Simulation summary

ordered Ga$_{0.25}$Al$_{0.75}$ [Pm$\bar{3}$m, cubic] / PBEsol, quasi-harmonic to first order / average linear thermal expansion coefficient at 300 K (PBEsol): 24.6 10⁻⁶/K / Grüneisen γ (PBEsol, 300 K): 2.20